Task: estimate the PET-OMat, anharmonic (SCPH), static frequency at 300 K, on a structure that the potential relaxed and DFT didn't result for Ga$_{3}$Co$_{2}$Y in No. 191 (temperature: 300).
Answer: static frequency of the lowest Γ-point optical phonon at room temperature from SCPH with a machine-learned potential 74 cm⁻¹

Q: What does r²SCAN give for a (001)-oriented NiCoTb$_{3}$ surface in No. 12?
A: The E$_{surf}$ is 0.74 J/m².

Q: What does r²SCAN give for a (11$\bar{2}$3)-oriented Fe$_{3}$MnTa$_{2}$ surface in No. 194?
A: The E$_{surf}$ is 2.91 J/m².

Task: estimate the AFQMC on cohesion (with the RPA's size correction) result for zirconium nitride fluoride in No. 166.
Answer: AFQMC cohesive energy 6.588 eV atom⁻¹ and relative correlation contribution to the cohesive energy 35 %